{"formula": "low-density a-InGaZnO4 model with ρ = 5.53 g·cm⁻³", "case": "In atom (neighbours O at 2.07, 2.07, 2.08 and 2.10 Å; nearest metal Zn at 3.09 Å; 2.3 Å from the defect) at an O vacancy with one H 3.2 Å away (charge 0; as H on metal; the missing O was bonded to 3 In and 1 Ga; the metals nearest to the vacant site are In at 1.9 Å, Zn at 2.1 Å, In at 2.3 Å, Ga at 3.0 Å and Ga at 3.5 Å)", "xc": "LAK on r2SCAN geometries", "remark": "not checked against measurements; a learned potential made the glass; the isotropic part lacks core polarization; this form is never the stable one in HSE06", "¹¹⁵In isotropic hyperfine coupling constant [MHz]": 400, "¹¹⁵In hyperfine interaction along the principal axis of weakest coupling [MHz]": 390, "principal value of A(¹¹⁵In) with the second-largest magnitude [MHz]": 393, "¹¹⁵In A-tensor principal value (largest by absolute value) [MHz]": 417}